Calculated properties

Compound; Space group; Case; Functional; Surface formation energy [J m⁻²]
NaAg2Mg2Ga3S8; Pc; (010) surface; r²SCAN; 0.46
NaSbSe2; C2/c; (010) surface; r²SCAN+rVV10; 0.34
Be2GaSi2N5; P21; (10-3) surface plane; r²SCAN; 2.16
Ru2Si; Pnma; (210) surface plane; r²SCAN; 2.26